compound	case	method	remark	core-level Si 2p3/2 binding energy (from the Fermi level, calibrated to one measured line) [eV]	core-level Si 2p3/2 binding-energy shift (relative to the substrate's own line) [eV]
clean (010) face of orthorhombic NiSi (Pnma, shortest axis b)	surface Si atom (bonded to 4 Ni, and to O of the adsorbate; level with the adsorbate-free surface's top heavy atom) beside reacted N2O (split into N2 (on Ni) and O (on Si)), coverage = 0.89/nm2	PBEsol ΔSCF on r²SCAN+rVV10 geometries	its lab check passed, but had no case like this; the thin slab distorts; the surface is metastable, as it has a lower form; other products may be lower	100.10	0.34